Simulation summary

monoclinic lutetium niobate (space group P21) was studied in DFT-PBE, where its mean distance from the Lu site to its 7 nearest neighbours equals 2.254 Å.